Compound & Space group & System & Method & Calculated energy gap [eV] \\
\hline
Mg₂Zn₃STe₄ & R3m & - & HISS & 1.98 \\
RbMgCsF4 & I4mm & - & HSE12 & 8.81 \\
Mg₂Co₃Ga & R3̄m & -1% (0001) biaxial strain & HSE06 & 0.00 \\
HfNbGe2 & R-3m & - & TPSS & 0.00 \\